- amorphous SiO2 with 4.1 OH per nm², reaction O-H* + SiMe3(OEt) → O-SiMe3* + EtOH (first ligand exchange), 1.45 nm² cell: RPBE//r2SCAN+rVV10 (remark: r2SCAN+rVV10 missed its lab check on barriers; one patch of a glass that a learned potential made) activation energy from the adsorbed state 1.69 eV, TS energy vs. separated reactants 1.55 eV, activation energy of the reverse reaction starting from the adsorbed products 1.69 eV
- (100)-(2×1) Si0.5Ge0.5 with one Cl on each dimer atom, etch step (*Si)2(*SiCl)GeCl → the surface without it + GeCl2(g) (GeCl2 leaving, with its neighbour's Cl), initial bond lengths at one Ge site: Ge–Cl 2.16 Å, Ge–Si 2.40, 2.41, 2.46 Å, cell area 1.22 nm²: RPBE//r2SCAN+rVV10 (remark: r2SCAN+rVV10 missed its lab check on barriers; for the first to leave a perfect terrace; one random arrangement of the alloy; other bonds change too; the products lie above the transition state; the saddle covers only part of the step; the saddle may be that of another motion) energy barrier 3.10 eV, E_a,overall (largest rise from any state to a later one, incl. desorption) 3.10 eV
- amorphous Al2O3 with 7.2 OH per nm², reaction Mo(cht)(CO)3 → Mo(cht)(CO)2* + CO (Mo(cht)(CO)3 = tricarbonyl(cycloheptatriene)molybdenum), 1.11 nm² cell: rev-vdW-DF2//r2SCAN+rVV10 (remark: r2SCAN+rVV10 missed its lab check on barriers; one patch of a glass that a learned potential made; the slab has a lower form) activation barrier from the adsorbed state 1.43 eV, apparent activation energy relative to the separated reactants 0.43 eV
- m-HfO2(-111) fluorinated to 18.3 F per nm², ligand transfer F* + SiCl4 → Cl* + SiFCl3, which hands Cl to a top Hf atom (originally bonded to 5 F and 3 O; already with 2 Cl in place of as many F; already 2.8 Å from its original site), A = 1.31 nm² per surface cell: HSE06-D3(BJ)//r2SCAN+rVV10 (remark: r2SCAN+rVV10 missed its lab check on barriers; a higher saddle may lie on the way; the barrier may be largely the molecule's release from another site; the starting surface has a lower form; the surface is metastable, as it has a lower form) activation energy from the adsorbed state 1.09 eV, E_TS relative to the separated reactants 0.44 eV, E_a,rev (from the adsorbed products) 1.46 eV, E_a,overall (largest rise from any state to a later one, incl. desorption) 1.09 eV
- Si(110), with one H on each top Si atom, etch step (*Si)(*SiH)2SiH + CF3(g) → (*Si)(*SiH)2Si• + CHF3(g) (CF3• taking H), 1.25 nm² cell: HSE06-D3(BJ)//r2SCAN+rVV10 with a ωB97M-V cluster correction (remark: r2SCAN+rVV10 missed its lab check on barriers; semilocal DFT tends to lower or remove radicals' barriers) activation energy from the adsorbed state 0.13 eV, E_TS (relative to separated reactants) -0.01 eV, reverse barrier height measured from the adsorbed product state 1.40 eV, effective activation energy E_a,eff (largest rise from any state to any subsequent state, desorption included) 0.13 eV
- Ge(111), with one H on each top Ge atom, etch step (*Ge)2GeF2 + HF(g) → (*Ge)GeF3 + *GeH (HF breaking the Ge-Ge back bond; once the site has reacted with 1 HF), 1.25 nm² cell: RPBE//r2SCAN+rVV10 (remark: r2SCAN+rVV10 missed its lab check on barriers) activation energy from the adsorbed state 1.75 eV, E_TS (relative to separated reactants) 1.58 eV, backward activation energy E_a,b 1.32 eV
- Cl/NH-terminated β-Si3N4(0001) (6.0 Cl nm⁻², 6.0 NH nm⁻²), reaction Cl* + BuSH → SBu* + HCl (BuSH = butanethiol), slab cell with a surface area of 1.50 nm²: rev-vdW-DF2//r2SCAN+rVV10 (remark: r2SCAN+rVV10 missed its lab check on barriers) activation barrier from the adsorbed state 1.79 eV, apparent activation energy relative to the separated reactants 1.44 eV
- pristine Mo(110), reaction Mo(NMe2)4 → Mo(NMe2)3* + NMe2* (Mo(NMe2)4 = tetrakis(dimethylamido)molybdenum) at a full inhibitor layer of acetic acid (bound by AcOH → C2H3O* + O* + ½ H2; 3.9 per nm²), less one molecule per cell,, slab cell with a surface area of 1.54 nm²: r2SCAN+rVV10 (remark: not checked against measurements; the adsorbed precursor is ionized, so this holds only at about one per cell) activation barrier from the adsorbed state 0.19 eV